Computed values

Formula & System & Method & Remark & ¹⁷O QCC (C_Q) [MHz] \\
\hline
InGaZnO$_{4}$ in the amorphous state & O atom (bonded to 2 Ga and 1 Zn; to 1 In, 2 Ga and 1 Zn without the defect; 2.67 Å from the defect) at an O vacancy (charge +2; the missing O was bonded to 2 Ga and 1 Zn; nearest metals Ga at 2.3 Å, Zn at 2.6 Å, Ga at 3.0 Å, Ga at 3.4 Å and Zn at 3.4 Å) & LAK on r²SCAN geometries & such values missed their lab check; a learned potential made the glass & 4.74 \\